DFT results

| Formula | Case | Functional | Remark | (+1/-1) trap energy level above the β-Ga₂O₃ valence band (E_T − E_V) [eV] |
|---|---|---|---|---|
| C on O's site with added H near the interface of amorphous Al2O3 on β-Ga2O3(-201) | 3.4 Å into the β-Ga2O3 from interface 1 | HISS | one site in one model; the same calculation in HSE06 missed its lab check | 3.43 |